Calculated properties

compound & space group & system & functional & remark & result \\
\hline
Al3B3N4Sb2 & Amm2 & - & SevenNet-l3i5 (machine-learned potential) & doubtful: it includes the strain energy of another functional's geometry & ΔE$_{f}$ -0.2 eV per atom \\
Zr$_{4}$CN$_{3}$ & Pm$\bar{3}$m, cubic & 7.5 GPa & PET-MAD-S 1.6 (machine-learned potential) & - & polycrystalline longitudinal sound velocity 7.970 km/s; aggregate shear-wave velocity V$_{S}$ 4.679 km/s; Debye temperature from elastic wave velocities 675.2 K \\